DFT results

According to MACE-MPA-0 (machine-learned potential), cubic SnNiNb (F-43m) has an atomic volume of 17.9 Å³ per atom.
At the LDA level, tetragonal CuPtCaSi2 (I-4m2) shows an atomic volume of 16.1 Å³ per atom.